First-principles data

r²SCAN+rVV10 run on one Ga adatom on free-standing monolayer 1H-MoS₂ with a 21.8° pentagon-heptagon tilt boundary containing S-S bonds, relaxed adsorption geometry (remark: the spin state depends on the k-mesh) finished: Hirshfeld moment of Ga = 0.00 μB, net spin moment = 3 μB
r²SCAN+rVV10 run on Ga adatom on a free-standing 1T-HfS₂ monolayer containing a single top-layer S vacancy, as adsorbed, incident from above (remark: the spin state depends on the k-mesh) finished: Hirshfeld moment of Ga = 0.01 μB, net spin moment = 1 μB
r²SCAN+rVV10 run on Ga single atom on pristine 1T-phase PtS₂ monolayer, free-standing, relaxed adsorption geometry (remark: the spin state depends on the k-mesh) finished: Hirshfeld moment of Ga = 0.08 μB, net spin moment = 1 μB